Calculated properties

compound  system  functional  remark  Fermi level, counted upwards from the conduction band minimum, at which the ion takes two electrons and parts into a neutral O vacancy and a distant ion (charge +1) [eV]
F_O defect in amorphous InGaZnO₄ with a low mass density of 5.53 g cm⁻³  O site with Ga–O = 1.90 Å and In–O = 2.25, 2.25, 2.32 Å before defect formation  HSE06  a learned potential made the glass; not checked against measurements; one site in one model  -0.34